- W(110)-(2×1)-O (θ = 1/2, 3-fold hollow sites), surface W atom (bonded to O and 10 W, and to O of the adsorbate; 1.2 Å below the adsorbate-free surface's top heavy atom) beside the adsorbed product of the step MeOH → OMe* + H* (MeOH dissociates at a bond to H), adsorption density 0.88 nm⁻²: RPBE ΔSCF on r²SCAN+rVV10 geometries (remark: its lab check passed, but had no case like this; the product may have lower forms) BE(W 4f7/2) relative to the Fermi edge with single-line experimental calibration 31.70 eV, binding energy offset of the tungsten 4f7/2 photoemission peak from the substrate's own peak 0.31 eV